Formula  Space group  Method  Formation energy [eV/atom]
tetragonal ZrNbSn  I4/mmm  MS0  -0.52
orthorhombic Nb3Al5  Fmm2  r2SCAN  -0.20
Mo2Ru3Cu2Rh  Amm2  r2SCAN  0.04
Sn3SiS4Te4  P1  rVV10  -0.25